DFT results

formula	symmetry	theory	result
monoclinic V4Nb2Si3C3	C2/c, #15	r2SCAN meta-GGA	CIELAB lightness 76; CIE 1976 a* coordinate -1; CIELAB b* (+ yellow, − blue) 5; C* 6
rhombohedral MnGeTe3	R-3, #148	r2SCAN+rVV10	nearest-neighbour Ge–Ge distance 2.40 angstrom; shortest Ge–Te bond length 2.59 angstrom; shortest Mn–Te bond length 2.84 angstrom
hexagonal TiHfSc	P-6m2, #187	r2SCAN meta-GGA	Sc 3d electron count per atom (filled states) 2.0; Sc 3d-band center vs. EF (occupied states) -1.11 eV; Hf 5d electron count per atom (filled states) 3.1; Hf 5d-band center vs. EF (occupied states) -1.29 eV; Ti 3d electron count per atom (filled states) 2.9; Ti 3d-band center vs. EF (occupied states) -0.90 eV
tetragonal AlIn5Sr	P4/mmm, #123	r2SCAN meta-GGA	unsigned quadrupole coupling constant (QCC) of Al 0.495 MHz; Al NQR frequency ν_NQR (highest line) 0.148 MHz
tetragonal CuBiLaBaO5	P4mm, #99	r2SCAN+U	calculated band gap 0.40 eV
rhombohedral PaInMn2O6	R3, #146	r2SCAN+U	Pa 6d electron count per atom (filled states) 1.6; centre of gravity of the occupied Pa 6d states with respect to the top of the valence band -4.21 eV; Pa 5f electron count per atom (filled states) 1.5; centre of gravity of the occupied Pa 5f states with respect to the top of the valence band -2.59 eV; O 2p electron count per atom (filled states) 4.9; centre of gravity of the occupied O 2p states with respect to the top of the valence band -3.07 eV
tetragonal InZnAg2	P4mm, #99	r2SCAN meta-GGA	Ag 4d electron count per atom (filled states) 9.8; Ag 4d-band center vs. EF (occupied states) -5.19 eV; Zn 3d electron count per atom (filled states) 10; Zn 3d-band center vs. EF (occupied states) -7.68 eV; In 5s electron count per atom (filled states) 1.4; In 5s-band center vs. EF (occupied states) -5.51 eV
YScSb2	Pmmn	r2SCAN+rVV10	CIELAB lightness 71; CIE 1976 a* coordinate 1; CIELAB b* (+ yellow, − blue) 0.00; C* 1
monoclinic Pr3Si2O7Cl3	P2_1, #4	r2SCAN shifted to the HSE06 gap	refractive index nb at 589 nm 1.88; n (λ = 589 nm, E nearly ⊥ ab) 1.89; n (λ = 589 nm, E at 5° to a) 1.90
orthorhombic Ag14PdMg	Amm2, #38	r2SCAN meta-GGA	avg. Bader vol. (Mg) 6.2 Å³; avg. Bader vol. (Pd) 19.7 Å³; avg. Bader vol. (Ag) 17.7 Å³
Rb3NaAg2H6	P-3m1	r2SCAN meta-GGA	principal component of the electric field gradient at the sodium site -0.193 ×10²¹ V/m²; asymmetry parameter of the electric field gradient at Na 0.00; unsigned quadrupole coupling constant (QCC) of Na 0.485 MHz; Na NQR frequency ν_NQR (highest line) 0.243 MHz; principal component of the electric field gradient at the silver site 36.1 ×10²¹ V/m²; asymmetry parameter of the electric field gradient at Ag 0.00
monoclinic AlGa2Zr2	C2/m, #12	r2SCAN meta-GGA	interband part of Im ε(ω) at a photon energy of 3 eV 16; interband part of Im ε(ω) at a photon energy of 5 eV 12
tetragonal Ga4RhNi3Ca2	P-4m2, #115	r2SCAN meta-GGA	ε′(633 nm) -11; ε2 at 633 nm 16
cubic Cr2Cu3CaSb2O12	Pn-3, #201	r2SCAN+U	energy above the ground-state hull 0.0 meV per atom; ρ 6.16 g/cm^3; ΔHf (incl. SOC) -1.810 eV/atom
orthorhombic IrKTeO6	Imma, #74	HSE06 hybrid DFT	max. abs. magnetic moment per Ir atom (within atomic spheres) 0.81 μB
orthorhombic SnCu2Ca6	Immm, #71	r2SCAN meta-GGA	nearest-neighbour Cu–Cu distance 2.40 angstrom; shortest Ca–Cu bond length 2.98 angstrom; shortest Ca–Sn bond length 3.25 angstrom